DFT (r2SCAN) run on CrNi₅Pt₆ (Immm, No. 71) finished: electric field gradient Vzz at Cr = -0.51 ×10²¹ V/m², magnitude of CQ(Cr) = 1.86 MHz, highest Cr NQR frequency = 0.934 MHz
DFT (r2SCAN) run on FeN₂Sr (P2₁/c, No. 14) finished: 4d-projected local density of states at the Fermi level per eV per strontium atom = 0.055, 3d-projected local density of states at the Fermi level per eV per iron atom = 0.36, 2p-projected local density of states at the Fermi level per eV per nitrogen atom = 0.20